Simulation summary

At the PBEsol level, Tl2ZrF6 (space group P-3m1) (at 7.5 GPa) (remark: without LO-TO splitting) shows a top optical phonon of 592 cm⁻¹.

According to HSE06, CrSi (chromium monosilicide) (space group P2₁3, #198) (remark: without LO-TO splitting) has a top optical phonon of 485 cm⁻¹.